At the HISS level, a substitutional nickel impurity at the silicon site (Ni_Si) in β-silicon carbide (net spin moment: 1 μB for charge +1, 2 μB for charge 0) (remark: from an extrapolated curve; such barriers missed their lab check, and real ones can be far lower) shows a classical capture barrier from the configuration-coordinate curves (hole capture at charge 0) of 0.07 eV.
At the RPBE level, regular Si-O bond near the a-SiO₂/a-InGaZnO₄ interface (0.4 Å into the amorphous InGaZnO4 from interface 1, total charge 0, reaction: Si-O + H2S → Si-SH + H-O) (remark: one path at one site in one model; not checked against measurements) shows an energy of the initial state relative to the neutral site alone and H2S in the gas of 2.20 eV, an energy of the transition state relative to the neutral site alone and H2S in the gas of 5.35 eV and an energy of the final state relative to the neutral site alone and H2S in the gas of 3.60 eV.
According to harmonic transition-state theory on r²SCAN+rVV10//rev-vdW-DF2, the surface reaction CH₂CH_ads → CH₂_ads + CH_ads on Al₃Ta(110), Al termination (remark: the same calculation in rev-vdW-DF2 missed its lab check on barriers) has a log10 of the forward rate constant in s⁻¹ (200 °C) of 0.6, a log10 of the forward rate constant in s⁻¹ (300 °C) of 2.7, a log10 of the forward rate constant in s⁻¹ (400 °C) of 4.2 and a log10 of the backward rate constant in s⁻¹ (300 °C, per site at unit coverages) of 3.6.
According to DD-RSH-CAM, a substitutional tungsten impurity at the hafnium site (W_Hf) in HZO (space group P2₁) (alloy with ordered site occupancies) has a zero phonon line (hole capture at charge +1) of 3.61 eV, a relaxation energy (hole capture at charge +1) of 1.07 eV, a mean phonon energy (hole capture at charge +1) of 77 meV, a lower bound on the Huang Rhys factor (hole capture at charge +1) of 14.0, a classical barrier to nonradiative capture (hole capture at charge +1) of 1.50 eV and an emission peak if radiative (hole capture at charge +1) of 2.54 eV.
According to r²SCAN+rVV10, one HCl molecule in Si₃₂C₁₆O₄₈H₃₂ model of organosilicate glass (SiCOH) in which one bridge in four is CH₂ (at the saddle point of the bottleneck found in one amorphous cell, encircled by 10 Si, 3 C and 7 O atoms, centered 1.3 Å from the closest unperturbed network atom, H and O making the closest contact at 1.71 Å) (remark: the glass is a bond-switching model; the top is approximate, as no saddle converged) has a Bader charge of the molecule of -0.04 e, a bond length in the molecule of 1.308 Å, a largest displacement of an atom of the glass of 1.59 Å and a strain energy of the glass of 0.97 eV.
According to one-shot HSE06 on r²SCAN+rVV10 orbitals and geometries, a free-standing (001) film of 6 cation layers cut from non-polar orthorhombic (Pbcn) HfO2 (indexed on a 4.9 × 5.7 × 5.2 Å cell, bare) (remark: not checked against measurements) has a surface energy (mean of both faces) of 1.7 J/m2, an energy relative to the bulk monoclinic (P21/c) phase of 545.7 meV per cation and an energy of the crystal that it was cut from relative to the bulk monoclinic (P21/c) phase of 65.4 meV per cation.
At the r²SCAN+rVV10 level, La in place of Hf at the 180° domain wall on (010) in polar orthorhombic (Pca21) HfO2 (with the tetragonal pattern kept and the polar layers in register, charge -1, defect at (0, 0, 0) of the non-polar parent's cell, one defect per 53 Å² of wall, wall moving with oxygen staying in its cation tetrahedron) (remark: not checked against measurements) shows a barrier for the same area of wall without the defect of 0.264 eV.
According to CCSD(T)//PBE0-D3(BJ), the gas-phase reaction Ta(NtBu)(NMe2)3 + H2O → Ta(NtBu)(NMe2)2(OH) + HNMe2 (remark: not checked against measurements; the reactants first form a complex; the barrier from the reactants' complex may be much higher) has an activation enthalpy at 298 K (one step, from separated reactants) of -10.1 kJ/mol.
At the r²SCAN+rVV10//rev-vdW-DF2 level, the surface reaction HCHO_ads → CH₂_ads + O_ads on single-crystal Co(0001) (remark: not checked against measurements) shows a reaction energy (each species adsorbed separately) of -0.55 eV.
At the r²SCAN on r²SCAN+rVV10 geometries level, an F atom (bonded to 3 Ru of the surface) of reacted CF (split into CO (with O from the slab, on Ru) and F (on Ru)) on Ru(0001), with a quarter layer of O in hcp hollows (2×2) (coverage 0.99 per nm²) (remark: other products may be lower) shows a Bader charge of F (ground state) of -0.66 e, a Bader charge of F (with the core hole, counting its charge) of -0.05 e and an adsorbate's gain of Bader electrons with the core hole (which overstates the charge transfer) of 0.41.
According to ωB97M-V//ωB97X-D3(BJ), the gas-phase dissociative electron attachment e⁻ + AlMe3 → AlMe2⁻ + CH3 (remark: not checked against measurements) has a thermochemical threshold energy at 0 K of 2.70 eV.
At the hybrid DFT (HSE06) level, F_N in an amorphous-HfO₂ stack between TiN(001) electrodes carrying 5.2×10¹⁴ additional O per cm² (outermost electrode layer at interface 1, site coordinated by 1 Hf + 5 Ti, 8.6×10¹³ cm⁻²) (remark: one site in one model; includes another atom's leaving its site; another form of the defect shifts it differently; includes a wider rearrangement of the stack; only its sign was checked against measurements) shows a shift of the electron barrier (positive if the effective work function rises) of -0.52 eV.
According to CCSD(T)//ωB97X-D3(BJ), the gas-phase dissociative ionization e⁻ + SiH2Ph → SiH2 + Ph⁺ + 2 e⁻ (remark: not checked against measurements) has a thermochemical threshold energy at 0 K of 11.48 eV.
According to RPBE, tantalum at the coincidence-lattice interface of ruthenium (0001) with the nitrogen-terminated (111) face of TiN (1 solute per 1.01 nm², 16:13 surface unit cell match, twist angle 13.9°, TiN strain 0.3% and 0.3%) (remark: the same calculation in r2SCAN missed its lab check; an idealized interface, with no sites tried inside the TiN) has a Rice-Wang change in the work of separation per solute atom (negative if embrittling) (solute on the Ru fracture surface) of 1.29 eV.
At the rev-vdW-DF2 level, the band of the O-H stretch of weakly hydrogen-bonded OH bonded to Si (one mode per cell) at the reacting site after the step O-H* + SiCl4 → O-SiCl3* + HCl on amorphous SiO₂ with a surface OH density of 4.1 nm⁻² (A_cell = 1.5 nm²) (remark: not checked against measurements; one small patch, and a learned potential made the glass; the product may have lower forms) shows an infrared intensity (per cell, field normal to the surface) of 12 km/mol.
According to ωB97M-V//ωB97X-D3(BJ), gaseous Ta(OEt)2 (name: diethoxotantalum) (remark: a ground state's spin is unsure) has a change in the anion's energy on relaxing from the neutral's geometry of -0.07 eV.
According to ωB97M-V//ωB97X-D3(BJ), gaseous CF3SO2 (remark: not checked against measurements) has an adiabatic electron affinity of 3.48 eV.
At the ωB97M-V//ωB97X-D3(BJ) level, gaseous Co(iPr-amd) (name: (N,N'-diisopropylacetamidinato)cobalt) shows a ground-state spin multiplicity of 3.
According to r²SCAN + T-matrix and Boltzmann transport, Sn on Ga's site in zinc-blende GaAs (space group F-43m) (charge +1, no free-carrier scattering, 1e20 defects/cm³) (remark: this method missed its lab check on dopants that give free carriers; the defect's scattering is probably a little low) has a lattice thermal conductivity at 200 K of 51.7 W/(m K), a lattice thermal conductivity at 400 K of 26.0 W/(m K) and a lattice thermal conductivity at 600 K of 17.0 W/(m K).
According to RPBE//rev-vdW-DF2, Cu(hfac)(cod) adsorbed on Al-terminated θ-CuAl2(001) (cod: 1,5-cyclooctadiene, hfac: hexafluoroacetylacetonate) (remark: the same calculation in rev-vdW-DF2 missed its lab check on binding energies; a bond is so stretched that an adsorbate may be little more than its pieces; some starts fell apart, so it may be short-lived) has a harmonic free energy of adsorption at 10 Pa (200 °C) of 0.72 eV, a harmonic free energy of adsorption at 10 Pa (300 °C) of 1.03 eV and a harmonic free energy of adsorption at 10 Pa (400 °C) of 1.34 eV.
According to hybrid DFT (HSE06), Si substitutional at the Se site of freestanding single-layer 2H-MoSe₂ (remark: depends on the cell's size; such values missed their lab check) has a transition level above valence band (+1/0) of -0.19 eV, a transition level below conduction band (+1/0) of 2.16 eV and a transition level relative to the vacuum level (+1/0) of -5.91 eV.
According to DFT (PBEsol), a single adatom of Mo on the Rh(111) substrate capped with one pseudomorphic Cu layer (remark: not checked against measurements; the adatom is metastable, as it's lower once it enters or rearranges the surface; it may sink or react before it hops; a lower route may have been missed; it's partly embedded in the top layer; the added element's arrangement is assumed) has a hopping diffusion barrier in the easiest direction of 1.209 eV.
At the r²SCAN on HSE06 geometries level, a substitutional germanium impurity at the hafnium site (Ge_Hf) in zircon-type hafnium silicate (charge -1, spin 1/2, about C2v symmetry, nucleus: O with 1 Si at 1.60 Å and 1 Hf at 2.01 Å, 2.64 Å from the atom with the most spin, mean of 2 alike) (remark: this charge is never the stable one) shows a quadrupole coupling eQVzz/h of ¹⁷O of -3.24 MHz and a net spin on the atom (in its Voronoi cell) of 0.029 electrons.
According to DFT (r2SCAN), Au on Zr's site at the I2 stacking fault on (0001) in Zr (space group P63/mmc) (remark: this method missed its lab check) has a change in the fault energy per 1% of sites (estimated for a dilute random solution) of -12.6 mJ/m².
At the HSE06 ΔSCF on r²SCAN+rVV10 geometries level, a surface Zr atom (bonded to 6 O, and to N of the adsorbate; 1.5 Å below the adsorbate-free surface's top heavy atom; one of 2 alike) beside the adsorbed product of the step O-H* + Zr(NEtMe)4 → O-Zr(NEtMe)3* + HNEtMe on hydroxylated monoclinic ZrO2(-111), with 4.5 bridging OH per nm² (coverage 0.75 per nm²) (remark: its lab check passed, but had no case like this; the product may have lower forms; less sure for a transition metal in a compound) shows a core-level Zr 3d5/2 binding-energy shift (relative to the substrate's own line) of -0.01 eV.
According to r²SCAN+rVV10, antipolar orthorhombic (Pbca) Hf0.25Zr0.75O2 with Ce on 3.12% of the cation sites (stress-free, one quasi-random Zr24Hf7CeO64 cell) has an effective coordination number of Ce of 6.8, a mean bond length of Ce of 2.262 Å, an effective coordination number of Zr of 6.8, a mean bond length of Zr of 2.150 Å, an effective coordination number of Hf of 6.9 and a mean bond length of Hf of 2.138 Å.
According to rev-vdW-DF2, a layer of OH adsorbed on the (001) face of beta-Mo₂N terminated by both molybdenum and nitrogen (lateral cell area: 1.08 nm²) (remark: not checked against measurements) has a mean formation energy per adsorbate (0.9 per nm², against H2O(g) and H2(g)) of -1.01 eV, a mean formation energy per adsorbate (3.7 per nm², against H2O(g) and H2(g)) of -1.21 eV, a mean formation energy per adsorbate (5.6 per nm², against H2O(g) and H2(g)) of -1.19 eV, a mean formation energy per adsorbate (7.4 per nm², against H2O(g) and H2(g)) of -1.17 eV, a mean formation energy per adsorbate (9.3 per nm², against H2O(g) and H2(g)) of -1.16 eV and a mean formation energy per adsorbate (11.1 per nm², against H2O(g) and H2(g)) of -1.12 eV.
At the transition-state theory on RPBE with r²SCAN+rVV10's prefactor level, a single Co adatom on Cu(100) under 3% of biaxial tension (remark: not checked against measurements) shows a rate per path of hopping in the easiest direction (25 °C) of 79 s⁻¹, a rate per path of hopping in the easiest direction (100 °C) of 11000 s⁻¹, a rate per path of hopping in the easiest direction (250 °C) of 3.1e+06 s⁻¹ and a rate per path of hopping in the easiest direction (400 °C) of 7.2e+07 s⁻¹.
At the DFT (r2SCAN) level, a peroxide defect formed by hole self-trapping (charge state +2) in amorphous In-Ga-Zn-O (In:Ga:Zn = 2:1:2) (charge +2, as a peroxide ion, with O bonded to Ga at 1.90 Å, Zn at 2.12 Å, and O bonded to Zn at 2.06 Å, Zn at 2.40 Å, In at 2.43 Å) (remark: a learned potential made the glass; the holes would rather be in the valence band) shows a O-O bond length of 1.508 Å, a highest harmonic wavenumber of the defect's atoms, with the host held of 823 cm-1 and a mean Bader charge of that O of -0.71 e.
At the r²SCAN+SOC level, NbPt3 (space group Pmmn) (r2SCAN structure, axes a < c < b) shows a product ρλ of resistivity and mean free path (constant mean free path, along a) of 14.7 ×10⁻¹⁶ Ω m², a product ρλ of resistivity and mean free path (constant mean free path, along b) of 13.1 ×10⁻¹⁶ Ω m², a product ρλ of resistivity and mean free path (constant mean free path, along c) of 29.7 ×10⁻¹⁶ Ω m² and a product ρλ of resistivity and mean free path (constant mean free path, from the conductivity's mean over directions) of 16.9 ×10⁻¹⁶ Ω m².
At the rev-vdW-DF2 level, Cp adsorbed on Al/Ir-terminated IrAl(110) shows a net Bader charge on the adsorbate of -0.39 e, a work function change on adsorption (one adsorbate per 1.02 nm²) of -0.71 eV and a highest harmonic wavenumber of the adsorbate of 3123 cm-1.
At the r²SCAN+rVV10 level, one Al atom on a free-standing octahedral (1T) PtS₂ monolayer missing one S atom from the upper face and a nearest S atom from the lower face (remark: not checked against measurements; the empty opening is metastable; leaving the opening costs more; a lower state that displaces an atom of the sheet isn't counted) shows a barrier to pass through the sheet from its deepest site of 1.39 eV.